Computed values

[r2SCAN] Sn3Se4 in C2/m: formation energy = -0.38 eV/atom
[SevenNet-l3i5 (machine-learned potential)] Ni2Co5Ru3 in Amm2: formation energy = 0.10 eV/atom
[SevenNet-0 (machine-learned potential)] BaPdSn in P2_13: formation energy = -0.76 eV/atom
[SCAN] Pb3CdSSe3 in Imm2, sheet, 1 layer (remark: doubtful: it includes the strain energy of another functional's geometry): formation energy = -0.49 eV/atom